DFT results

Formula & System & Theory & Remark & Net s spin on the atom (in its PAW sphere) [electrons] & Net p spin on the atom (in its PAW sphere) [electrons] \\
\hline
amorphous InGaZnO4 of low density (5.53 g/cm³) & O atom (neighbours Ga at 1.82 Å (which has 4 O), Zn at 1.87 Å (4 O), Zn at 1.98 Å (4 O); 2.62 Å from the defect) at interstitial H (charge 0; as H on metal; nearest metals Zn at 1.8 Å, Zn at 1.8 Å, Zn at 3.4 Å, Zn at 3.4 Å and Ga at 3.5 Å) & HSE06 on r²SCAN geometries & a learned potential made the glass; this form is never the stable one in HSE06 & 0.003 & 0.065 \\